DFT results

Q: What does r2SCAN meta-GGA give for Br substituting for B (site 2 of 3) in YB4 [P4/mbm] (3.12% Br)?
A: The density of states within about 0.4 eV of the Fermi energy is 0.152 states/eV per atom.

Q: What does rSCAN give for hcp silver [P6$_{3}$/mmc]?
A: The density of states within about 0.4 eV of the Fermi energy is 0.265 states/eV per atom.

Q: What does HSE06 hybrid DFT give for Ta4Cr3 [Cmmm]?
A: The density of states within about 0.4 eV of the Fermi energy is 0.546 states/eV per atom.

Task: estimate the HSE06 hybrid DFT result for a neutral Ti$_\text{Co}$ center (site 2 of 2) in tetragonal TiCo$_{4}$Al$_{5}$ [P4/mmm] (supercell of 40 atoms).
Answer: density of states within about 0.4 eV of the Fermi energy 0.346 states/eV per atom